First-principles data

r²SCAN on PBEsol geometries run on Ni2Si (Pnma), randomly placed Si vacancies, 12.0 per 100 lattice sites, or 36% of the Si sites (remark: the lattice partly rebuilt itself on relaxing; not fully relaxed) finished: electronic density of states at the Fermi energy, N(E_F) = 0.66 states/(eV atom)
DFT (r2SCAN) run on CoSi2 (Fm-3m), free-standing 0.82 nm thick (111) film, 8 atomic layers, symmetric Si termination, as-cut d_12 = 1.53 Å to the subsurface Si layer finished: electronic density of states at the Fermi energy, N(E_F) = 0.240 states/(eV atom)
RPBE on rescaled r²SCAN geometries run on ScAl3 (Pm-3m), free-standing 4.95 nm thick (111) film, 21-atomic-layer-thick film finished: electronic density of states at the Fermi energy, N(E_F) = 0.342 states/(eV atom)
PBEsol + non-self-consistent spin-orbit coupling on rescaled r²SCAN geometries run on AlPt (P213), free-standing 0.75 nm diameter [111] nanowire, wire stoichiometry Al13Pt13, 26 atoms in the 1D unit cell (remark: partly reconstructed from the ideal cut) finished: electronic density of states at the Fermi energy, N(E_F) = 0.400 states/(eV atom)
LDA on PBEsol geometries run on TiAl3 (I4/mmm), randomly placed Al vacancies, tetragonal D022, Al-site defect fraction 8%, equivalent to 6.2 in every 100 lattice sites finished: electronic density of states at the Fermi energy, N(E_F) = 0.63 states/(eV atom)
r²SCAN on PBEsol geometries run on ZrSi2 (Cmcm), randomly placed Zr vacancies, 5.9 per 100 lattice sites, or 18% of the Zr sites finished: electronic density of states at the Fermi energy, N(E_F) = 0.27 states/(eV atom)
DFT (r2SCAN) run on Rh (Fm-3m), free-standing 1.1 nm thick (111) film, 5-atomic-layer slab, ordered Cl adsorption on the top side at a coverage of 8 × 10¹⁴ atoms/cm² finished: Fermi-level DOS normalized per conductor atom = 1.45 states/(eV atom)
DFT (PBEsol) run on Pt (Fm-3m), free-standing 0.68 nm thick (111) film, 3-atomic-layer-thick film finished: electronic density of states at the Fermi energy, N(E_F) = 2.32 states/(eV atom)
r²SCAN on PBEsol geometries run on AlOs (Pm-3m), randomly placed Al atoms on Os sites, 12% of Os sites, equivalent to 6.1 per 100 total lattice sites finished: electronic density of states at the Fermi energy, N(E_F) = 0.52 states/(eV atom)
DFT (r2SCAN) run on RuSi (Pm-3m), free-standing 0.82 nm thick (110) film, 4-atomic-layer-thick film finished: electronic density of states at the Fermi energy, N(E_F) = 0.353 states/(eV atom)
DFT (r2SCAN) run on MoP (P-6m2), free-standing 0.59 nm diameter [0001] nanowire, wire stoichiometry Mo3P3, 6 atoms in the 1D unit cell finished: electronic density of states at the Fermi energy, N(E_F) = 0.0843 states/(eV atom)
LDA on PBEsol geometries run on Ru2Si (Pnma), randomly placed Ru atoms on Si sites, 19% of Si sites, equivalent to 6.2 per 100 total lattice sites finished: electronic density of states at the Fermi energy, N(E_F) = 0.75 states/(eV atom)